{"formula": "(112) As3Sc4 surface", "sg": "#139", "xc": "r2SCAN+rVV10", "E_surf [J/m²]": 1.04}
{"formula": "(11-1) Au2O6SbTa surface", "sg": "#12", "xc": "DFT (r2SCAN)", "E_surf [J/m²]": 0.87}
{"formula": "(001) palladium(II) disulfate surface", "sg": "#118", "xc": "r2SCAN+rVV10", "remark": "may be polar", "E_surf [J/m²]": 0.28}
{"formula": "(100) Mn5O12Si surface", "sg": "#65", "xc": "r2SCAN+U", "E_surf [J/m²]": 1.21}
{"formula": "Na2Se2O7", "sg": "P-1", "case": "(011) surface", "xc": "DFT (r2SCAN)", "E_surf [J/m²]": 0.23}
{"formula": "(221) Mn2OsTc surface", "sg": "#123", "xc": "DFT (r2SCAN)", "E_surf [J/m²]": 2.70}
{"formula": "(0001) La2O9Tc3 surface", "sg": "#165", "xc": "DFT (r2SCAN)", "remark": "may be polar", "E_surf [J/m²]": 1.56}
{"formula": "(110) Ca2S4Sn surface", "sg": "#227", "xc": "r2SCAN+rVV10", "E_surf [J/m²]": 0.74}
{"formula": "(10-10) B2Mn3Y surface", "sg": "#191", "xc": "DFT (r2SCAN)", "E_surf [J/m²]": 2.10}
{"formula": "(101) Cu2GeS6Sb2 surface", "sg": "#111", "xc": "r2SCAN+rVV10", "E_surf [J/m²]": 0.35}
{"formula": "(10-10) mercuric iodide surface", "sg": "#164", "xc": "r2SCAN+rVV10", "remark": "perhaps lowered by a distortion", "E_surf [J/m²]": 0.20}
{"formula": "(010) Cs2S4SiZn surface", "sg": "#5", "xc": "DFT (r2SCAN)", "E_surf [J/m²]": 0.11}
{"formula": "(110) AlCoNa2O4 surface", "sg": "#7", "xc": "DFT (r2SCAN)", "remark": "may be polar", "E_surf [J/m²]": 0.89}
{"formula": "Co5SiB2", "sg": "I4/mcm", "case": "(103) surface", "xc": "DFT (r2SCAN)", "E_surf [J/m²]": 2.48}
{"formula": "A15 Nb3Al", "sg": "Pm-3n", "case": "(111) surface", "xc": "DFT (PBEsol)", "E_surf [J/m²]": 2.27}
{"formula": "(10-14) AlLa2MnSi2 surface", "sg": "#164", "xc": "DFT (r2SCAN)", "E_surf [J/m²]": 1.02}
{"formula": "(0001) germanium nitride surface", "sg": "#159", "xc": "DFT (r2SCAN)", "E_surf [J/m²]": 2.11}
{"formula": "(211) Co3In4Rh surface", "sg": "#229", "xc": "DFT (r2SCAN)", "E_surf [J/m²]": 1.32}
{"formula": "(011) CuMn2 surface", "sg": "#70", "xc": "DFT (r2SCAN)", "E_surf [J/m²]": 1.78}
{"formula": "K3AsSe2S2", "sg": "Pnma", "case": "(111) surface", "xc": "DFT (r2SCAN)", "E_surf [J/m²]": 0.23}
{"formula": "(11-20) Ru4Sc3Zn5 surface", "sg": "#164", "xc": "DFT (r2SCAN)", "E_surf [J/m²]": 1.51}
{"formula": "(103) AgNi3Pd4 surface", "sg": "#123", "xc": "DFT (r2SCAN)", "E_surf [J/m²]": 1.53}
{"formula": "Mo2MnB2", "sg": "P4/mbm", "case": "(211) surface", "xc": "r2SCAN+rVV10", "E_surf [J/m²]": 3.50}
{"formula": "(001) B2Be2H11Li surface", "sg": "#82", "xc": "DFT (r2SCAN)", "E_surf [J/m²]": 0.10}
{"formula": "(111) cubic Laves phase Ni2Y surface", "case": "spin polarization neglected", "xc": "DFT (r2SCAN)", "E_surf [J/m²]": 1.71}
{"formula": "(-111) CsK4BaMg8Ga8(NO)F48·2H2O surface", "sg": "#1", "xc": "DFT (r2SCAN)", "remark": "may be polar", "E_surf [J/m²]": 0.62}
{"formula": "(310) TiW surface", "sg": "#227", "xc": "r2SCAN+rVV10", "E_surf [J/m²]": 2.98}
{"formula": "(01-12) B18K5RbSi6 surface", "sg": "#156", "xc": "DFT (r2SCAN)", "remark": "may be polar", "E_surf [J/m²]": 1.44}
{"formula": "V5CrGa3N3", "sg": "C2/m", "case": "(201) surface", "xc": "DFT (r2SCAN)", "E_surf [J/m²]": 1.92}
{"formula": "(0001) C3FeHf4 surface", "sg": "#194", "xc": "DFT (r2SCAN)", "E_surf [J/m²]": 1.56}
{"formula": "(0001) Li3P2Sc surface", "sg": "#164", "xc": "DFT (r2SCAN)", "remark": "may be polar", "E_surf [J/m²]": 0.87}
{"formula": "(114) GeHgSb2 surface", "sg": "#122", "xc": "r2SCAN+rVV10", "E_surf [J/m²]": 0.55}